transition-state theory on HSE06-D3(BJ)//r2SCAN+rVV10 gives the reaction B-O-H* + InMe3 → B-O-InMe2* + CH4 (next cycle's ligand exchange; following O-H* + BCl3 → O-BCl2* + HCl and then O-BCl2* + H2O → O-BCl(OH)* + HCl and then O-BCl(OH)* + H2O → O-B(OH)2* + HCl; the grafted B is bonded to one O of the surface) on α-cristobalite SiO₂(101) slab with 4.9 single Si–OH groups per square nanometer of surface (computational cell spanning 1.63 nm^2) (remark: r2SCAN+rVV10 missed its lab check on barriers) a log10 of the rate of crossing the barrier in s⁻¹ (from the gas at 1 Torr, per free site, 100 °C) of 1.9, a log10 of the rate of crossing the barrier in s⁻¹ (from the gas at 1 Torr, per free site, 200 °C) of 1.4, a log10 of the rate of crossing the barrier in s⁻¹ (from the gas at 1 Torr, per free site, 300 °C) of 1.1, a log10 of the rate of crossing the barrier in s⁻¹ (from the gas at 1 Torr, per free site, 400 °C) of 0.9, a log10 of the rate constant of crossing the barrier in s⁻¹ (from the adsorbed state, 100 °C) of 4.2 and a log10 of the rate constant of crossing the barrier in s⁻¹ (from the adsorbed state, 200 °C) of 6.0.